DFT results

r²SCAN+rVV10 with HSE06 band edges run on zinc-blende CdTe (F-43m), Pb on Cd's site (remark: such peaks were too low in GaN) finished: emission maximum assuming radiative electron capture by a center of charge +1 = 0.84 eV